First-principles data

r2SCAN+rVV10 gives BiNi2Te2 (R-3m) a ħω_p (intraband, unscreened) of 5.73 eV, a smallest principal value of unscreened ħω_p of 4.43 eV, a lowest volume plasmon energy E_p of 17.51 eV, a plasmonic quality factor −ε_1/ε_2 at 633 nm of 0.29, a percentage of solar radiation absorbed by an opaque slab of 31 % and a T_vis of a 10 nm film of 25 %.
DFT-r2SCAN gives Ti5As2S (Pbam) a ħω_p (intraband, unscreened) of 2.42 eV, a smallest principal value of unscreened ħω_p of 2.22 eV, a lowest volume plasmon energy E_p of 20.14 eV, a plasmonic quality factor −ε_1/ε_2 at 633 nm of 0.02, a percentage of solar radiation absorbed by an opaque slab of 42 % and a T_vis of a 10 nm film of 22 %.